monoclinic zirconium oxide (space group P2_1/c), Cl_O–Y_Zr pair, charge -1, spin 1/2, on the O site with 3 Zr at a mean 2.09 Å, about C1 symmetry, nucleus: Zr with 7 O at 2.06 to 2.29 Å, 5.56 Å from the atom with the most spin by DD-PBE0 on HSE06 geometries => net spin within the atom's Voronoi cell 0.005 electrons
zinc-blende SiGe, Cr_Si, an ordered alloy, charge -1, spin 3/2, about C3v symmetry, nucleus: Si with 4 Ge at 2.37 to 2.40 Å, 4.07 Å from the atom with the most spin, mean of 3 alike by hybrid DFT (HSE06) (remark: may be spin-contaminated) => net spin within the atom's Voronoi cell 0.013 electrons, PAW-sphere s spin population of the atom 0.004 electrons, integrated p spin density inside the atomic PAW sphere 0.007 electrons, N_d↑ − N_d↓ in the atom's PAW sphere -0.001 electrons
zircon-type hafnium orthosilicate, Y_Hf–V_O pair, charge 0, spin 1/2, about Cs symmetry, nucleus: Hf with 8 O at 2.09 to 2.27 Å, 3.64 Å from the atom with the most spin by DD-PBE0 on HSE06 geometries (remark: this charge is never the stable one) => net spin within the atom's Voronoi cell 0.009 electrons
cubic yttrium(III) oxide (space group Ia-3), F_O–V_O pair, charge 0, spin 1/2, about C1 symmetry, nucleus: F with 4 Y at 2.33 to 2.58 Å, part of the defect, 2.58 Å from the atom with the most spin by PBEsol on HSE06 geometries => net spin within the atom's Voronoi cell 0.039 electrons
zinc-blende InP (space group F-43m), P on In's site next to a vacancy of In, charge 0, spin 1/2, about Cs symmetry, nucleus: P with 3 In at 2.51 to 2.53 Å, 3.92 Å from the atom with the most spin, mean of 2 alike by hybrid DFT (HSE06) (remark: a lower, rearranged state exists) => net spin within the atom's Voronoi cell 0.022 electrons, PAW-sphere s spin population of the atom 0.004 electrons, integrated p spin density inside the atomic PAW sphere 0.010 electrons
monoclinic hafnium dioxide, Lu_Hf–Cu_i pair, charge -1, spin 1/2, about C1 symmetry, nucleus: Lu with 7 O at 2.20 to 2.31 Å and 1 Cu at 2.64 Å, part of the defect, 2.64 Å from the atom with the most spin by PBEsol on HSE06 geometries (remark: this charge is never the stable one) => net spin within the atom's Voronoi cell 0.002 electrons
4H-carborundum (space group P6_3mc), Mg_Si–P_C pair, 4H polytype, charge +1, spin 1, on the quasi-cubic site of C and the quasi-cubic site of Si, about Cs symmetry, nucleus: Si with 4 C at 1.85 to 1.88 Å, 1.85 Å from the atom with the most spin, mean of 2 alike, the higher in isotropic coupling's size of 2 such by r2SCAN on HSE06 geometries => net spin within the atom's Voronoi cell 0.000 electrons
gallium(III) nitride, B_Ga–Cd_Ga pair, charge 0, spin 1/2, about C1 symmetry, nucleus: B with 4 N at 1.61 to 1.67 Å, part of the defect, 1.61 Å from the atom with the most spin by hybrid DFT (HSE06) => net spin within the atom's Voronoi cell -0.012 electrons, PAW-sphere s spin population of the atom -0.004 electrons, integrated p spin density inside the atomic PAW sphere -0.012 electrons
hafnium zirconate (space group Pc), La_Zr–La_Zr pair, polar orthorhombic phase, Hf and Zr in alternate (001) planes, charge -1, spin 1/2, about C1 symmetry, nucleus: La with 8 O at 2.30 to 2.85 Å, part of the defect, 2.3 Å from the atom with the most spin by DD-PBE0 on HSE06 geometries (remark: this charge is never the stable one) => net spin within the atom's Voronoi cell 0.033 electrons
germanium, interstitial vanadium, at the measured lattice, charge +1, spin 2, about Td symmetry, nucleus: V with 10 Ge at 2.57 to 2.87 Å, part of the defect and with the most spin by DD-PBE0 on HSE06 geometries (remark: a mean over unlike nuclei or directions) => net spin within the atom's Voronoi cell 2.856 electrons
aluminium nitride, Hf_Al–H_i pair, charge -1, spin 1/2, about C1 symmetry, nucleus: Al with 4 N at 1.88 to 1.90 Å, 3.2 Å from the atom with the most spin by PBEsol on HSE06 geometries => net spin within the atom's Voronoi cell 0.008 electrons
low quartz (silicon dioxide), Ga_Si–Cu_i pair, charge +1, spin 1/2, about C1 symmetry, nucleus: Cu with 4 O at 1.85 to 2.37 Å, part of the defect and with the most spin by r2SCAN on HSE06 geometries => net spin within the atom's Voronoi cell 0.689 electrons
diamond cubic Si (space group Fd-3m), In on Si's site next to Te on Si's site, charge 0, spin 1/2, about C3v symmetry, nucleus: Si with 4 Si at 2.35 to 2.36 Å, 5.75 Å from the atom with the most spin, mean of 3 alike by r2SCAN on HSE06 geometries (remark: the cell is far too small for this state) => net spin within the atom's Voronoi cell 0.004 electrons
zircon (ZrSiO4), N_O–N_O pair, charge -1, spin 1/2, about C1 symmetry, nucleus: Si with 3 O at 1.62 to 1.63 Å and 1 N at 1.71 Å, 1.71 Å from the atom with the most spin by hybrid DFT (HSE06) (remark: this charge is never the stable one) => net spin within the atom's Voronoi cell 0.013 electrons, PAW-sphere s spin population of the atom -0.003 electrons, integrated p spin density inside the atomic PAW sphere -0.003 electrons, N_d↑ − N_d↓ in the atom's PAW sphere 0.009 electrons
cubic carbon (space group Fd-3m), Li_C, charge 0, spin 3/2, about C3v symmetry, nucleus: C with 3 C at 1.48 Å and 1 Li at 1.74 Å, with the most spin by r2SCAN on HSE06 geometries => net spin within the atom's Voronoi cell 0.524 electrons
beta-Si3N4 (space group P63/m), Tc on Si's site, charge +1, spin 1, about Cs symmetry, nucleus: Si with 4 N at 1.72 to 1.75 Å, 3.09 Å from the atom with the most spin, mean of 2 alike by DD-PBE0 on HSE06 geometries => net spin within the atom's Voronoi cell 0.011 electrons